Computed values

Task: estimate the TPSS result for Hf2CBi in P6_3/mmc, hexagonal.
Answer: density of electronic states g(E) within roughly 0.2 eV on either side of the Fermi level 0.427 states/eV per atom

Q: What does TM give for rutile MoO2 in P42/mnm (+1.5% biaxial strain in the (110) plane, other dimensions held)?
A: The density of electronic states g(E) within roughly 0.2 eV on either side of the Fermi level is 0.223 states/eV per atom, the electron spin polarization in an energy window around E_F is 96.35 % and the maximum site-projected spin moment is 1.835 μ_B.